compound  space group  system  theory  remark  mean distance to the nearest neighbour [Å]  distance between the film's outermost nuclei [Å]  shortest distance between two atoms [Å]
PdNiSi2  P2_1/m  (010) facet, 10.2 Å film  DFT (PBEsol)  -  2.294  8.347  2.207
HfTiSi4  P2/c  (001) facet, 9.0 Å film  DFT (PBEsol)  -  2.511  7.880  2.393
lacunar spinel Mo4GaS8  F-43m  (001) facet, 4.8 Å film  DFT (PBEsol)  -  2.300  2.803  2.294
InAlSb2  P3m1  (11-20) facet, 6.7 Å film  DFT (PBEsol)  -  2.702  5.125  2.645
TiMn2Sn  Ama2  (100) surface, 8.8 Å film  DFT (PBEsol)  doubtful  2.473  7.153  2.354
Li2NbBiO6  R-3  (11-20) facet, 7.8 Å film  DFT (PBEsol)  -  1.934  7.124  1.766
CsCl-type ruthenium monoaluminide  -  (110) facet, 8.5 Å film  DFT (PBE)  -  2.589  6.334  2.585
TaGeSi  P3212  (0001) surface, 13.3 Å film  DFT (PBEsol)  -  2.596  11.53  2.516